We ran vdW-DF on ScHfIrCo [F-43m] (+1% biaxial strain parallel to (110)) and found that its net moment is 0.20 μB per atom.
We ran GGA-PBEsol on La4MnPdN4 [Cmmm] and found that its density of states within about 0.2 eV of the Fermi level is 0.265 states/eV per atom and its spin polarisation near the Fermi level is -32.63 %.
We ran GGA-PBEsol on Pd4InSn2Sb [Pmm2] and found that its density is 10.05 g/cm³, its mean distance to the nearest neighbour is 2.762 Å, its lattice constant a is 3.369 Å, its lattice constant b is 4.287 Å, its lattice constant c is 10.29 Å and its mean distance from the Pd site to its 9 nearest neighbours is 2.817 Å.
We ran PET-OMat-S (machine-learned potential) on Mn5PtNi2 [I4/mmm] and found that its volume is 12.4 Å³ per atom.
When C7H6ClN3O4S2 [P1] (+1% biaxial strain parallel to (001)) is calculated with LDA (remark: doubtful), the hole mass (harmonic mean over directions) is 6.101 m_e.
When Ga4SiC4 [P63mc] is calculated with HSE06, the volume is 11.9 Å³ per atom.
We ran EAM (force field) on CuAg7 [Fm-3m] (-1% biaxial strain parallel to (100)) and found that its energy relative to the unstrained cell is 1.617 meV/atom and its mean in-plane stress, positive in tension is -1.578 GPa.
We ran HSE06 on Sr2CuCrO3S [Pmmn] (↑↓↑↓ spin order) and found that its net moment is 0.00 μB per atom.
When orthorhombic magnesium silicon nitride (pressurized to 6 GPa) is calculated with LAK, the mean electron mass is 0.38 electron masses.
We ran WC on SbTe2 [C2/m] (remark: doubtful: it includes the strain energy of another functional's geometry) and found that its energy of formation is -0.04 eV per atom.
In experiments on NpI3 (orthorhombic, Cmcm), the formation enthalpy is -499 kJ/mol (298 K). When neptunium triiodide [P63/m] is calculated with SevenNet-0+D3(BJ) (machine-learned potential), the energy of formation is -0.96 eV per atom.
We ran vdW-DF2 on YSc2AlC [P4/mmm] and found that its bulk modulus is 84 GPa.